Calculated properties

Calculations on CsRbCd₂SbAs (No. 44) with DFT-HSE06 yield an enthalpy of formation of -0.47 eV atom⁻¹. Calculations on Pd₃Ag₂Sn (No. 10) with r2SCAN+SOC (remark: doubtful: it includes the strain energy of another functional's geometry) yield an enthalpy of formation of -0.29 eV atom⁻¹. Calculations on a two-dimensional crystal of In₂ZrI₆ (No. 148) (1 ML) with DFT-r2SCAN (remark: doubtful: it includes the strain energy of another functional's geometry) yield an enthalpy of formation of -1.00 eV atom⁻¹. With DFT-HSE06, we obtain for BaSr₂Ag₃O₆ (No. 12) an enthalpy of formation of -1.37 eV atom⁻¹. Calculations on TaV₅C₆ (No. 12) with DFT-PBEsol yield an enthalpy of formation of -0.53 eV atom⁻¹. Measurements on NbS2 (phase not stated) find a formation enthalpy of -356 kJ/mol (298.15 K). Calculations on NbS₂ (No. 160) with DFT-PBEsol (remark: doubtful: it includes the strain energy of another functional's geometry) yield an enthalpy of formation of -1.07 eV atom⁻¹. With SOGGA11, we obtain for ZrAlNb₂C₃ (No. 8) an enthalpy of formation of -0.63 eV atom⁻¹. With PET-OMat-S (machine-learned potential), we obtain for BaZnSi (No. 194) an enthalpy of formation of -0.37 eV atom⁻¹. Calculations on FeAl₆Ge₂ (No. 189) with PET-OMat-S (machine-learned potential) yield an enthalpy of formation of -0.10 eV atom⁻¹. Calculations on LaLu₃Ni₄Sn₂ (No. 38) with PET-OMat-S (machine-learned potential) yield an enthalpy of formation of -0.59 eV atom⁻¹. Calculations on Nb4N5 (I4/m) with MS1 (remark: doubtful: it includes the strain energy of another functional's geometry) yield an enthalpy of formation of -1.05 eV atom⁻¹. With r2SCAN-L, we obtain for TaMnRuGa (No. 216) (remark: doubtful: it includes the strain energy of another functional's geometry) an enthalpy of formation of -0.34 eV atom⁻¹. With optB88-vdW, we obtain for AlGaSb₂O₈ (No. 8) an enthalpy of formation of -1.75 eV atom⁻¹. Calculations on In₃P₂As (No. 9) with DFT-PBEsol yield an enthalpy of formation of -0.20 eV atom⁻¹. Calculations on ZrSc5Fe4Cu2 (I4/mmm) with DFT-r2SCAN yield an enthalpy of formation of -0.04 eV atom⁻¹. Calculations on ScRu₂Ge₂ (No. 139) with DFT-r2SCAN yield an enthalpy of formation of -0.55 eV atom⁻¹. With optPBE-vdW, we obtain for Ga₂SiSe (No. 122) (remark: doubtful: it includes the strain energy of another functional's geometry) an enthalpy of formation of -0.25 eV atom⁻¹. Calculations on CoNi₂ (No. 71) with DFT (LDA) (remark: doubtful: it includes the strain energy of another functional's geometry) yield an enthalpy of formation of 0.00 eV atom⁻¹. Calculations on a two-dimensional crystal of AgCoCl₃ (No. 36) (1 ML) with PET-OMat-S+D3(BJ) (machine-learned potential) (remark: not the ground state) yield an enthalpy of formation of -0.68 eV atom⁻¹. With BEEF-vdW, we obtain for HfMoGe (No. 62) an enthalpy of formation of -0.52 eV atom⁻¹. Calculations on Zr₈Zn₄In₃Ga (No. 71) with MACE-MPA-0 (machine-learned potential) yield an enthalpy of formation of -0.32 eV atom⁻¹. With MACE-MPA-0 (machine-learned potential), we obtain for RuCo₂Ni₂Al₅ (No. 8) an enthalpy of formation of -0.63 eV atom⁻¹. Calculations on Sc₃AlAs₄S₁₆ (No. 82) with PET-OMat-S (machine-learned potential) yield an enthalpy of formation of -0.57 eV atom⁻¹. With DFT-PBEsol, we obtain for FePdPt₃ (No. 2) an enthalpy of formation of -0.14 eV atom⁻¹.